Calculated properties

Task: estimate the TASK result for V_O with added H near the a-ZrO2/a-Al2O3 interface (0.6 Å deep in a-ZrO2, measured from interface 1) (remark: one site in one model; a metastable level in HSE06; the passivant doesn't stay bonded at the defect; a nearby site is lower; a lower state of another sort isn't counted; includes a wider rearrangement of the stack; its depth differs with its charge; the same calculation in HSE06 missed its lab check).
Answer: (+3/+2) charge transition level above the VBM of amorphous ZrO2 3.57 eV